Compound	Symmetry	System	Method	Remark	Electron affinity [eV]
W4MoS6Te4	-	point defect Br_S (site 2 of 6) in a sheet, 1 out of 18	DFT-HSE06	doubtful	3.56
(110)-oriented Si4C3Ge surface	Pmc2_1, no. 26	8.6 Å slab	DFT-HSE06	-	3.96
Hf3S4SeTe	Cm, no. 8	two-dimensional (2D) nanosheet, 2-layer stack	HSE12s	-	4.90
PtS2Cl2	C2/m, no. 12	two-dimensional (2D) nanosheet, 4-layer stack	rVV10	-	6.27
(001)-oriented RbCdGeAs2 surface	P-1, no. 2	12.2 Å slab	DFT-HSE06	-	2.80
(100)-oriented Tl2ZnSiTe4 surface	I-42m, no. 121	12.5 Å slab	DFT-HSE06	-	4.61
ScTeI	P3m1, no. 156	two-dimensional (2D) nanosheet, 4-layer stack	rVV10	doubtful	3.88
lithium bromide (LiBr)	-	(11-20) thin film, film thickness ~8 Å	MS2	-	1.67
Sr2GeO4	Fddd	(010) surface, 5.2 Å film	HISS	-	2.11
(110)-oriented Mg2Cr2O7 surface	C2/m, no. 12	14.8 Å slab	DFT-PBEsol	-	4.53
(110)-oriented In2SnSe surface	I-42d, no. 122	9.0 Å slab	DFT-HSE06	-	3.70
(010)-oriented Cd3S2Te surface	Fdd2, no. 43	6.4 Å slab	DFT-r2SCAN	-	3.81
(001)-oriented YScN2 surface	I4_1/amd, no. 141	13.9 Å slab	DFT-HSE06	-	2.69
MgS2	R-3m	(11-20) surface, 3.9 Å film	r2SCAN+D4	-	3.79
HfTiS2Se2	C2/m, no. 12	two-dimensional (2D) nanosheet, 1L	rVV10	-	5.57
(100)-oriented SrO3 surface	Aea2, no. 41	14.7 Å slab	DFT-r2SCAN	-	1.48